Computed values

With r²SCAN+rVV10//rev-vdW-DF2, we obtain for cyclo[CCCH₂CH₂CCHCHCH₂]* → cyclo[CCCH₂CHCCHCHCH₂]* + H* on Rh(211) (remark: the same calculation in rev-vdW-DF2 missed its lab check; the slab's lower magnetic state isn't used) an activation barrier relative to the adsorbed reactant of 0.63 eV.
Calculations on H elimination from adsorbed cyclo[CCCHCHCH] to adsorbed cyclo[CCCCHCH] plus adsorbed H on the Al-terminated RuAl(100) surface with rev-vdW-DF2 (remark: this method missed its lab check) yield an activation barrier relative to the adsorbed reactant of 2.23 eV.